We ran GLLB-SC on monoclinic Hf₃SnS₈ in P2/m, No. 10 (remark: doubtful) and found that its electron effective mass is 0.45 mₑ.
When cubic thallium hexafluorosilicate in Fm3̄m, No. 225 is calculated with r²SCAN, the electron effective mass is 0.54 mₑ.
We ran GGA-PBEsol on orthorhombic SnGeSi₂O₈ in Immm, No. 71 and found that its electron effective mass is 0.30 mₑ.
We ran GGA-PBE on AlTi2VO8 in I-4 (remark: doubtful) and found that its electron effective mass is 1.35 mₑ.
We ran revPBE on monoclinic Sc₂AlN₃ in C2/m, No. 12 (remark: doubtful) and found that its electron effective mass is 0.31 mₑ.
When cubic AlB₃P₄ in P4̄3m, No. 215 (uniaxial strain ∥ [111]: +4.5%, transverse dimensions constant) is calculated with PW91, the electron effective mass is 0.35 mₑ.
When trigonal Al₃PAs₂ in P3m1, No. 156 is calculated with mBJ, the electron effective mass is 0.36 mₑ.
When monoclinic ordered Ge₁.₅Sn₁.₅N₄ in Pm, No. 6 is calculated with GGA-PBEsol, the electron effective mass is 0.16 mₑ.
We ran LDA on a sheet of CdZnCl4 (+3.6% biaxial strain in its plane) and found that its electron effective mass is 0.42 mₑ.
When PbCdSSe in R3m (+1.5% biaxial strain in the (0001) plane) is calculated with LAK, the electron effective mass is 0.27 mₑ.
We ran r²SCAN on trigonal Hf₂Zr₂S₃Se₅ in P3m1, No. 156 (+1% (0001) biaxial strain) and found that its electron effective mass is 0.51 mₑ.
We ran PBE+D3(BJ) on monoclinic WSSe in Cm, No. 8 (-0.8% (100) biaxial strain) (remark: doubtful) and found that its electron effective mass is 0.45 mₑ.